DFT results

[HSE06 ΔSCF on r²SCAN+rVV10 geometries] amorphous InGaZnO4 with a surface OH density of 6.9 nm⁻², N atom (in C10H31N5Ta; bonded to H, 2 C and Ta; donating an H bond to O) of reacted Ta(NMe2)5 (turned into C10H31N5Ta (with H from the slab, on Ga and O)), adsorption density 0.86 nm⁻² (remark: not checked against measurements; one small patch, and a learned potential made the glass; the surface is metastable, as it has a lower form; other products may be lower): core-level N 1s binding-energy shift (relative to N bonded to 2 C and Ta in gaseous Ta(NMe2)5, a mean over 5 such atoms) = 1.03 eV